Calculated properties

At the r2SCAN+rVV10 with independent particles and r2SCAN+rVV10's gap, where absorption reaches 1 per μm level, CsSiBr3 (#160) shows a photon energy at which the absorption coefficient reaches 1 μm⁻¹ of 1.18 eV.